First-principles data

According to RPBE ΔSCF on r²SCAN+rVV10 geometries, a surface Rh atom (bonded to 9 Rh, and to Ti of the adsorbate; level with the adsorbate-free surface's top heavy atom; one of 2 alike) beside the adsorbed product of the step TiCl3* → TiCl2* + Cl* (earlier: TiCl4 dissociates at its bond to Cl) on adsorbate-free Rh(111) (adsorption density 1.01 nm⁻²) (remark: its lab check passed, but had no case like this; the product may have lower forms) has a Rh 3d5/2 core-level binding energy relative to E<sub>F</sub> (calibrated against one experimental peak) of 307.02 eV and a ΔBE(Rh 3d5/2) vs. the substrate peak of -0.20 eV.